{"compound": "ZrNbO4F", "space_group": "P2221", "method": "DFT-r2SCAN", "density [g/cm³]": 4.75, "energy above competing phases [meV/atom]": 33, "cohesive energy [eV/atom]": 6.82}
{"compound": "KBiF₄", "space_group": "#4", "method": "DFT-r2SCAN", "density [g/cm³]": 5.76, "cohesive energy [eV/atom]": 3.88}
{"compound": "BaRu2O6", "space_group": "P63/mcm", "method": "DFT-r2SCAN", "density [g/cm³]": 5.39, "energy above competing phases [meV/atom]": -41, "cohesive energy [eV/atom]": 5.19}
{"compound": "C2O2N2S2", "space_group": "C2/c", "method": "r²SCAN+D4", "density [g/cm³]": 2.24, "energy above competing phases [meV/atom]": 368}
{"compound": "Rb₂K₄O₃", "space_group": "#12", "method": "DFT-r2SCAN", "density [g/cm³]": 3.02, "cohesive energy [eV/atom]": 2.61}
{"compound": "CaO₂", "space_group": "#19", "method": "DFT-r2SCAN", "density [g/cm³]": 3.23, "energy above competing phases [meV/atom]": 7, "cohesive energy [eV/atom]": 4.74, "experimental value": "CaO2 (I4/mmm): density = 3.23 g/cm³"}
{"compound": "SrPbCu₄O₄", "space_group": "#5", "system": "spin polarization neglected", "method": "DFT-r2SCAN", "density [g/cm³]": 6.71, "cohesive energy [eV/atom]": 4.30}
{"compound": "C7H12N2Cl2", "space_group": "Cmcm", "method": "r²SCAN+D4", "density [g/cm³]": 1.35, "energy above competing phases [meV/atom]": 243}